First-principles data

crystal  space group  system  functional  mean atomic volume [Å³ per atom]
WCoGe  Pnma, No. 62  spin-unpolarized  DFT-r2SCAN  13.2
K$_2$OsTaO$_6$  P4/mmm, No. 123  -  DFT-r2SCAN  12.2
Sr$_4$ZnTiOs$_2$O$_{12}$  P$\bar{1}$, No. 2  -  r²SCAN+U  12.3
Sc$_7$Pt$_3$  P6$_3$mc, No. 186  -  DFT-r2SCAN  21.6
FeTiRuO$_6$  P2$_1$, No. 4  -  r²SCAN+U  10.6
Cu$_2$NiO$_3$  C2/m, No. 12  -  DFT-r2SCAN  9.7
RbHg$_2$TiF$_6$  P312, No. 149  -  r²SCAN+U  19.4
GdB$_2$  P6/mmm, No. 191  -  DFT-PBE  12.4